Calculated properties

At the PBEsol on HSE06 geometries level, the point defect Ni_B in cubic boron nitride (charge 0, spin 3/2, about Td symmetry, nucleus: B with 4 N at 1.56 Å, 3.61 Å from the atom with the most spin, mean of 6 alike) shows an isotropic ¹¹B hyperfine coupling a of -0.14 MHz, an axial ¹¹B hyperfine coupling b (A∥ = a + 2b) of 0.45 MHz, a quadrupole coupling eQVzz/h of ¹¹B of -0.05 MHz and a net spin on the atom (in its Voronoi cell) of 0.000 electrons.